DFT results

Au3AgIn3Sb2 in C2221 by OFR2 -> density of states within about 0.4 eV of the Fermi energy 0.354 states/eV per atom